Calculated properties

| compound | space group | case | theory | remark | result |
|---|---|---|---|---|---|
| orthorhombic In3GaSb2P2 | Cmm2 | - | PBEsol | - | calculated VBM–CBM gap 0.0 eV |
| Cu4BN2Cl | P4/mmm | neutral B vacancy, 32-atom cell | PBEsol | doubtful: the moment doesn't fit the electron count, so bands are partly filled on this k-mesh | total spin moment ms of the cell 2.778 μB; maximum atom-resolved spin moment 0.496 μB |
| WC-type molybdenum phosphide | - | (11-20) surface, 4.9 Å thick | PBE | - | mean NN distance 2.413 Å; film thickness measured between the outermost atomic centers 3.729 Å; min. internuclear distance 2.355 Å |
| monoclinic LuScTaNbO8 | P2 | - | HSE06 | - | calculated VBM–CBM gap 5.3 eV |